Simulation summary

Crystal  Space group  Case  Method  Result
ReSe7TeW3  #6  P-on-Se substitution (P_{Se}) (site 1 of 7), doped with 7.14% phosphorus  r2SCAN+D3(BJ)  lattice constant a 5.732 Å; lattice constant b 3.338 Å; lattice constant c 13.17 Å; mean distance from the doped site to its 3 nearest neighbours 2.421 Å; change in volume per atom -0.542 %
Ge2O8SiSn  #10  -  r²SCAN  lattice constant a 4.412 Å; lattice constant b 2.909 Å; lattice constant c 8.952 Å
NbTi2Zn  #123  -  r²SCAN  lattice constant a 4.063 Å; lattice constant c 3.940 Å
Al2As4In5Sb3  #8  -  r²SCAN  lattice constant a 7.572 Å; lattice constant b 4.372 Å; lattice constant c 25.20 Å
Se5Sn4Sr  #12  P-on-Se substitution (P_{Se}) (site 2 of 3), sublattice concentration 1/15  r²SCAN  lattice constant a 7.399 Å; lattice constant b 21.68 Å; lattice constant c 4.254 Å; mean distance from the doped site to its 6 nearest neighbours 2.900 Å; change in volume per atom -1.095 %
Ge2HfNbNi  #12  W-on-Hf substitution (W_{Hf}), sublattice concentration 1/6  r²SCAN  lattice constant a 9.683 Å; lattice constant b 3.851 Å; lattice constant c 9.422 Å; mean distance from the doped site to its 9 nearest neighbours 2.772 Å; change in volume per atom -1.221 %
Cu5OSe2  #11  P-on-Se substitution (P_{Se}), sublattice concentration 1/8  GGA-PBEsol  lattice constant a 3.804 Å; lattice constant b 11.47 Å; lattice constant c 6.079 Å; mean distance from the doped site to its 6 nearest neighbours 2.328 Å; change in volume per atom -1.400 %
MoSe6VW  #8  -  r2SCAN+D3(BJ)  lattice constant a 13.01 Å; lattice constant b 3.303 Å; lattice constant c 9.988 Å; density 7.293 g/cm³; mean distance to the nearest neighbour 2.499 Å; β of the conventional cell 121.4 °